Computed values

crystal & symmetry & functional & remark & top optical phonon [cm⁻¹] \\
\hline
K$_{2}$RbI$_{3}$ & P-3m1 & vdW-DF & without LO-TO splitting & 128 \\